Computed values

When Be on C's site next to O on C's site in C in Fd-3m (net spin 1 μB at charge +1 and 0 μB at charge 0) is calculated with DD-r²SCAN (remark: such values missed their lab check), the emission width at 0 K (electron capture at charge +1) is 0.50 eV. We ran HISS on Pt_i in sapphire (aluminium oxide) (spin state with total moment 0 μB for defect charge +4 and 1 μB for defect charge +3) (remark: the same atoms are lower as another defect; an unsure charge correction; such values missed their lab check) and found that its emission width at 0 K (electron capture at charge +4) is 0.92 eV. We ran HISS on As on Si's site next to Sb on Si's site in diamond cubic Si in Fd-3m (net spin 0 μB at charge +2 and 1 μB at charge +1) (remark: the pair isn't bound at some charges; such values missed their lab check) and found that its emission width at 0 K (electron capture at charge +2) is 0.06 eV and its emission width at 0 K (hole capture at charge +1) is 0.15 eV. We ran DD-r²SCAN on Os_Sn in cassiterite (stannic oxide) (spin state with total moment 3 μB for defect charge +1 and 2 μB for defect charge 0) (remark: such values missed their lab check) and found that its emission width at 0 K (hole capture at charge 0) is 0.48 eV. When Sb_Cd in cadmium telluride (spin state with total moment 1 μB for defect charge +2 and 0 μB for defect charge +1) is calculated with r2SCAN (remark: one charge would lose its carrier to a band; such values missed their lab check), the emission width at 0 K (electron capture at charge +2) is 0.13 eV. When Re_W in 2H-tungsten diselenide in P63/mmc (spin state with total moment 1 μB for defect charge 0 and 0 μB for defect charge -1) is calculated with HISS (remark: a lower electronic state was found; such values missed their lab check), the emission width at 0 K (hole capture at charge -1) is 0.14 eV. When C_Si–Ge_Si in α-quartz silicon dioxide (spin state with total moment 1 μB for defect charge -1 and 0 μB for defect charge -2) is calculated with HISS (remark: one charge is never the lowest (negative U); the same atoms are lower as another defect; such values missed their lab check), the emission width at 0 K (hole capture at charge -2) is 0.65 eV. When Ti_Si–Vac_N in β-silicon nitride in P63/m (at the N site with 3 Si neighbors (average distance 1.73 Å), spin moment 0 μB in the +1 charge state and 1 μB in the 0 charge state) is calculated with r2SCAN (remark: such values missed their lab check), the emission width at 0 K (electron capture at charge +1) is 0.54 eV. We ran HISS on Pd_Zr in baddeleyite (zirconium oxide) (spin state with total moment 1 μB for defect charge +1 and 0 μB for defect charge 0) (remark: the same atoms are lower as another defect; such values missed their lab check) and found that its emission width at 0 K (electron capture at charge +1) is 0.52 eV. We ran DD-r²SCAN on Ca on Al's site next to a vacancy of N in wurtzite AlN in P63mc (net spin 0 μB at charge 0 and 1 μB at charge -1) (remark: such values missed their lab check) and found that its emission width at 0 K (electron capture at charge 0) is 0.53 eV and its emission width at 0 K (hole capture at charge -1) is 0.54 eV. When Fe on Ga's site next to Ge on Ga's site in wurtzite GaN in P63mc (net spin 5 μB at charge +1 and 4 μB at charge 0) is calculated with r2SCAN (remark: such values missed their lab check), the emission width at 0 K (hole capture at charge 0) is 0.42 eV. We ran HISS on Ca_Ga–Vac_O in β-gallia in C2/m (6 O around the Ga site (mean 2.00 Å) and 3 Ga around the O site (mean 1.87 Å), M = 1 μ_B for charge 0, 0 μ_B for charge -1, charge 0 in its metastable form) (remark: one charge is never the lowest (negative U); the host also self-traps holes; such values missed their lab check) and found that its emission width at 0 K (hole capture at charge -1) is 0.54 eV. We ran r2SCAN on Hg on Ti's site in rutile TiO2 in P42/mnm (net spin 0 μB at charge 0 and 1 μB at charge -1, in a metastable form at charge -1) (remark: one charge is never the lowest (negative U); one charge would lose its carrier to a band; depends on the cell's size; the host also self-traps holes; such values missed their lab check) and found that its emission width at 0 K (hole capture at charge -1) is 0.37 eV. We ran HISS on Vac_O–Vac_O in ordered Hf0.5Zr0.5O2 in Pc (O site with Hf×2, Zr×1 at ⟨d⟩ = 2.11 Å plus O site with Hf×2, Zr×2 at ⟨d⟩ = 2.19 Å, spin moment 1 μB at q = +3, 0 μB at q = +2, metastable configuration for q = +3) (remark: one charge is never the lowest (negative U); the pair isn't bound at some charges; such values missed their lab check) and found that its emission width at 0 K (electron capture at charge +3) is 0.50 eV. When N_i in boron nitride in F-43m (spin state with total moment 1 μB for defect charge 0 and 0 μB for defect charge -1) is calculated with HSE06 (remark: such values missed their lab check), the emission width at 0 K (electron capture at charge 0) is 0.69 eV. When Ni_i in monoclinic hafnium dioxide (spin state with total moment 0 μB for defect charge +2 and 1 μB for defect charge +1) is calculated with HISS (remark: a lower electronic state was found; such values missed their lab check), the emission width at 0 K (electron capture at charge +2) is 0.67 eV. When Hf_In–Vac_O in bixbyite indium sesquioxide (at the In site with 6 O neighbors (average distance 2.19 Å), spin moment 1 μB in the +2 charge state and 0 μB in the +1 charge state) is calculated with HISS (remark: the pair isn't bound at some charges; the host also self-traps holes; such values missed their lab check), the emission width at 0 K (hole capture at charge +1) is 0.44 eV. When O_Sb in gallium antimonide (net spin moment: 1 μB for charge 0, 0 μB for charge -1, metastable defect configuration for charge -1) is calculated with HISS (remark: one charge is never the lowest (negative U); such values missed their lab check), the emission width at 0 K (hole capture at charge -1) is 0.16 eV. When Rh_Ga in gallium(III) phosphide (spin state with total moment 0 μB for defect charge +2 and 1 μB for defect charge +1) is calculated with HSE06 (remark: such values missed their lab check), the emission width at 0 K (electron capture at charge +2) is 0.16 eV. When Ge_Hf in hafnon (hafnium orthosilicate) (spin state with total moment 1 μB for defect charge +1 and 0 μB for defect charge 0) is calculated with HISS (remark: such values missed their lab check), the emission width at 0 K (electron capture at charge +1) is 0.64 eV.